First-principles data

When CSe₂ [Pa-3, No. 205] is calculated with mBJ, the average electron effective mass is 2.12 m₀.
We ran N12 on Cs3KRb2O6 [Imm2] (+2.4% biaxial strain in the (001) plane, other dimensions held) and found that its average electron effective mass is 0.69 m₀.
When CuAlTe2 [I-42d] is calculated with GLLB-SC, the average electron effective mass is 0.13 m₀.
We ran r2SCAN on Sc₂InGa₂N₅ [I4mm, No. 107] and found that its average electron effective mass is 0.32 m₀.